MnFe [Pmma] / r²SCAN / relative change in magnetic moment per unit volumetric strain, (dM/M)/(dV/V): 0.59 / K: 106 GPa